First-principles data

Compound & Space group & System & Method & Remark & Result \\
\hline
Cd₂Mg₄S₂Te₃Se & Cm, monoclinic & - & DFT (PBEsol) & - & energy of formation -0.86 eV per atom \\
Zn₄TeSSe₂ & I4̄, tetragonal & 1:1 superlattice & Stillinger-Weber (force field) & - & bulk modulus 76 GPa \\
Nb₂Co₃Ge & P6₃/mmc, hexagonal & - & OFR2 & doubtful: it includes the strain energy of another functional's geometry & energy of formation -0.32 eV per atom \\
Ta₂SiGe₃ & Amm2, orthorhombic & - & WC & - & density of states within about 0.4 eV of the Fermi level 0.285 states/eV per atom \\
Cs2Pb2AsP & R3m & 1 + 1 superlattice & PET-OMAD-S (machine-learned potential) & - & shear modulus (Hill average) 12.29 GPa; Young's modulus (Hill average) 30.88 GPa; elastic constant C11 36.24 GPa; elastic constant C12 16.45 GPa; elastic constant C13 11.41 GPa; elastic constant C33 38.94 GPa \\
Fe2CuCo2NiGa2 & P-4m2 & - & DFT (PBEsol) & - & energy of formation -0.15 eV per atom \\
Ta₂Ni₃ & P4/nmm, tetragonal & - & DFT (r2SCAN) & - & lattice constant a 3.145 Å; lattice constant c 13.62 Å; density 13.26 g/cm³; mean distance to the nearest neighbour 2.578 Å; mean distance from Ta to its 10 nearest neighbours 2.675 Å \\
Ag₂SnAsSe₂S₂ & P1, triclinic & 1:1 superlattice & DFT (PBEsol) & - & volume 20.5 Å³ per atom \\
Ac2H2ClFI2 & R3m & 1 + 1 superlattice & HSE06+BSE & - & refractive index at 589 nm with excitons 2.249 \\
Lu₃PbC & Pm3̄m, cubic & - & DFT (r2SCAN) & - & calculated band gap 0.00 eV \\
FePtNi₂ & I4̄m2, tetragonal & - & RPA@PBEsol & doubtful: it includes the strain energy of another functional's geometry & energy of formation -0.21 eV per atom \\
NbVC₂ & Pmmm, orthorhombic & 3:3 superlattice & DFT (r2SCAN) & - & density of states within about 0.4 eV of the Fermi level 0.486 states/eV per atom \\